Simulation summary

Crystal, Space group, Theory, Remark, Result
Zr3TaSe8, #166, r2SCAN+rVV10, "metallic, and in good metals electrons carry most of the heat", K/G 1.84; longitudinal sound velocity 3.25 km/s; transverse acoustic velocity 1.82 km/s; Debye-averaged speed of sound 2.03 km/s; T_Debye 206 K; theoretical minimum κL 0.45 W/mK
CuSBr, #164, r2SCAN+rVV10, -, ρλ along the worst axis 68.9 ×10⁻¹⁶ Ω m²
RbCdAsF6, #149, r²SCAN, -, conduction-band effective mass parallel to the ab plane 14 m₀; me* along c 1.8 m₀
Pd2CuZn8, #2, r²SCAN, -, orbital-resolved DOS at EF for Pd 4d (eV⁻¹ per Pd atom) 0.13; orbital-resolved DOS at EF for Cu 3d (eV⁻¹ per Cu atom) 0.080; orbital-resolved DOS at EF for Zn 3d (eV⁻¹ per Zn atom) 0.006
K2UO2Se2, #12, r²SCAN, -, mean net atomic charge of K from Bader analysis 0.85 e; mean net atomic charge of U from Bader analysis 2.57 e; mean net atomic charge of O from Bader analysis -1.03 e; mean net atomic charge of Se from Bader analysis -1.10 e
C17H15ClN2O5, P-1, r2SCAN+rVV10, -, average Bader volume per C atom 9.3 Å^3; average Bader volume per H atom 6.3 Å^3; average Bader volume per O atom 15.2 Å^3; average Bader volume per N atom 11.0 Å^3; average Bader volume per Cl atom 30.8 Å^3
CmH2At, #166, r2SCAN+rVV10, -, energy above the ground-state hull 3 meV/atom; crystal density 9.84 g/cm^3; total magnetization 0.00 μB per formula unit; formation enthalpy with spin-orbit coupling -0.815 eV/atom
Ba3GaAs3, Cmce, r2SCAN+rVV10, -, c-axis hole effective mass 0.74 m₀; hole effective mass along the b axis 0.80 m₀; hole effective mass along [100] 2.7 m₀